DFT results

We ran PBE on CoFe in Cmmm, No. 65 ((001)-plane biaxial strain: -2%) and found that its net magnetization is 2.17 Bohr magnetons per atom. Measurements on unstrained CoFe (ordered CsCl type, Pm-3m) find a saturation moment per atom of 2.5 μB (298 K, atomically ordered, approximate value).
When Fe2Ni in I4/mmm, No. 139 ((001)-plane biaxial strain: -1.6%) is calculated with PBE, the net magnetization is 1.84 Bohr magnetons per atom.
We ran PBEsol on La2ScFeO6 in R-3, No. 148 and found that its net magnetization is 0.10 Bohr magnetons per atom.
We ran PBEsol on CrVO3 in R3c, No. 161 ((0001)-plane biaxial strain: +1%) and found that its net magnetization is 0.20 Bohr magnetons per atom.
When MnTaS4 in P-6m2, No. 187 (at 0.5 GPa) is calculated with PBEsol, the net magnetization is 0.19 Bohr magnetons per atom.
When VHfZrNbO8 in I-4, No. 82 is calculated with AM05, the net magnetization is 0.17 Bohr magnetons per atom.
When LuV4P2 in P42/mnm is calculated with PBE, the net magnetization is 0.00 Bohr magnetons per atom.
When NbTiO4 in Pc, No. 7 is calculated with r²SCAN, the net magnetization is 0.17 Bohr magnetons per atom.
We ran PBEsol on VMnFe4 in P-6m2 (+3% biaxial strain in the (0001) plane, other dimensions held) (remark: doubtful) and found that its net magnetization is 1.24 Bohr magnetons per atom.
We ran r²SCAN on Mg3FeB8 in Cmmm, No. 65 ((001)-plane biaxial strain: +1.5%) and found that its net magnetization is 0.25 Bohr magnetons per atom.
We ran LDA on MnFe2Ni3 in P4/mmm, No. 123 (ε_biax = +1% in the (001) plane, all other strains zero) and found that its net magnetization is 1.13 Bohr magnetons per atom.
When CdSrCrBiSe6 in F-43m, No. 216 is calculated with WC, the net magnetization is 0.26 Bohr magnetons per atom.
When CoAl2O4 spinel (in the CoNi2O4 lattice) is calculated with r²SCAN, the net magnetization is 0.43 Bohr magnetons per atom.
When LaMnZn2 in P4/mmm, No. 123 is calculated with PBEsol, the net magnetization is 0.81 Bohr magnetons per atom.
When NaNiO2 in Cmcm, No. 63 (in the ferromagnetic phase) is calculated with LDA, the net magnetization is 0.25 Bohr magnetons per atom.
When VTaSe4 in Cmmm, No. 65 (+1.5% [001] uniaxial strain) is calculated with PBE, the net magnetization is 0.29 Bohr magnetons per atom.